Q: What does DFT-HSE06 give for substitutional Hf on the La site in ZnPdLa [P31m, No. 157] (1 of 9 replaced)?
A: The substitutional energy is 1.06 eV.

Q: What does MACE-MPA-0 (machine-learned potential) give for substitutional Sr on the Zr site in lakargiite (calcium zirconate) (1 of 8 replaced)?
A: The substitutional energy is 5.96 eV.

Q: What does DFT-r2SCAN give for Bi substituting for In in chalcopyrite CuInS2 [I-42d] (1 in 8)?
A: The substitutional energy is 1.77 eV.

Q: What does DFT-HSE06 give for Si substituting for Ti in TiCr2 [Fd-3m] (1 in 8)?
A: The substitutional energy is -0.02 eV.

Task: estimate the DFT-HSE06 result for substitutional Sb on the Bi site in BiGa3 [P4mm, No. 99] (1 of 8 replaced).
Answer: substitutional energy -0.07 eV

Q: What does vdW-DF3-opt2 give for substitutional Ge on the Si site in ZnLaSi [P63/mmc, No. 194] (1 of 12 replaced) (remark: doubtful: it includes the strain energy of another functional's geometry)?
A: The substitutional energy is -0.21 eV.

Task: estimate the MACE-MPA-0 (machine-learned potential) result for substitutional Mn on the Fe site (next to 4 B, 5 Co, 3 Fe and 3 Ni) in NiCo4Fe3B4 [Cm, No. 8] (1 of 9 replaced).
Answer: substitutional energy -0.09 eV

Task: estimate the MACE-MPA-0 (machine-learned potential) result for substitutional Mn on the Mo site in MoWTa2 [Fm-3m, No. 225] (1 of 8 replaced).
Answer: substitutional energy -0.08 eV